DFT results

formula & system & functional & remark & desorption energy of the etch product [eV] \\
\hline
fluorinated bixbyite Y2O3(111) with 3.1 F/nm² & reaction Y(hfac)* + 2 F* → Y vacancy + YF2(hfac)(g) at a top Y atom (originally bonded to 3 O and 3 F), 1.94 nm² slab cell & HSE06-D3(BJ)//r2SCAN+rVV10 & not checked against measurements; a state may be metastable & 7.60 \\